{"compound": "hexagonal BaMgPH", "space_group": "P6₃mc", "system": "-3% biaxial strain in the (0001) plane", "method": "PBEsol+D3(BJ)+SOC", "volume per atom [Å³ per atom]": 21}
{"compound": "orthorhombic MgTaPt₆", "space_group": "Cmmm", "method": "vdW-DF2", "volume per atom [Å³ per atom]": 17}